First-principles data

Formula, Symmetry, System, Theory, Result
Pb3ZrTi2O9, No. 25, positive charge carriers (holes), HSE06 with spin–orbit coupling, maximum power factor divided by relaxation time at 300 K 6.8 ×10¹⁰ W/(m K² s); maximum power factor divided by relaxation time at 600 K 18 ×10¹⁰ W/(m K² s); maximum power factor divided by relaxation time at 900 K 31 ×10¹⁰ W/(m K² s)
Ba3Hf2Se7, No. 139, positive charge carriers (holes), HSE06 with spin–orbit coupling, peak relaxation-time-normalized power factor at 300 K with S at least 100 μV K⁻¹ in absolute value 4.6 ×10¹⁰ W/(m K² s)
MgPdTeO6, No. 163, positive charge carriers (holes), r²SCAN with spin–orbit coupling, maximum power factor divided by relaxation time at 300 K 30 ×10¹⁰ W/(m K² s); maximum power factor divided by relaxation time at 600 K 39 ×10¹⁰ W/(m K² s); maximum power factor divided by relaxation time at 900 K 39 ×10¹⁰ W/(m K² s)
AgCu2NbSe4, No. 111, positive charge carriers (holes), HSE06 with spin–orbit coupling, maximum power factor divided by relaxation time at 300 K 9.3 ×10¹⁰ W/(m K² s); maximum power factor divided by relaxation time at 600 K 27 ×10¹⁰ W/(m K² s); maximum power factor divided by relaxation time at 900 K 43 ×10¹⁰ W/(m K² s)